monoclinic HfO2 in P21/c, Fe on Hf's site, net spin 5 μB at charge -1 and 4 μB at charge -2 by r²SCAN (remark: the host also self-traps holes; such energies were too low in their lab check) → vertical emission energy if radiative (hole capture at charge -2) 2.29 eV, vertical photoionization energy (hole release from charge -1) 3.94 eV
wurtzite GaN in P63mc, Ga on N's site, net spin 2 μB at charge 0 and 1 μB at charge -1 by HISS (remark: such values missed their lab check) → vertical emission energy if radiative (electron capture at charge 0) 0.42 eV, vertical photoionization energy (electron release from charge -1) 1.60 eV, vertical emission energy if radiative (hole capture at charge -1) 2.46 eV, vertical photoionization energy (hole release from charge 0) 3.64 eV
β-Si3N4, V_Si-V_N pair, N site with 3 Si ligands, mean bond length 1.73 Å, net spin moment 3 μB when the charge is +2 and 2 μB when it is +1 by HSE06 (remark: the same atoms are lower as another defect; the spin is unsure; such energies were too low in their lab check) → vertical emission energy if radiative (electron capture at charge +2) 4.68 eV, vertical photoionization energy (hole release from charge +2) 1.09 eV
Si-I, V_Si-Te_Si pair, total magnetic moment 1 μB for q = +1 and 2 μB for q = 0 by r²SCAN (remark: the spin is unsure; such energies were too low in their lab check) → vertical emission energy if radiative (electron capture at charge +1) 0.31 eV, vertical photoionization energy (electron release from charge 0) 0.64 eV, vertical emission energy if radiative (hole capture at charge 0) 0.14 eV, vertical photoionization energy (hole release from charge +1) 0.46 eV
alpha-quartz SiO2 in P3221, Sb on Si's site, net spin 0 μB at charge +1 and 1 μB at charge 0 by DD-r2SCAN (remark: such values missed their lab check) → vertical emission energy if radiative (electron capture at charge +1) 3.17 eV, vertical photoionization energy (electron release from charge 0) 7.53 eV, vertical emission energy if radiative (hole capture at charge 0) 3.05 eV, vertical photoionization energy (hole release from charge +1) 7.41 eV
baddeleyite (ZrO2), Mo_Zr, total magnetic moment 1 μB for q = +1 and 2 μB for q = 0 by DD-r2SCAN (remark: such values missed their lab check) → vertical emission energy if radiative (electron capture at charge +1) 2.02 eV, vertical photoionization energy (electron release from charge 0) 4.12 eV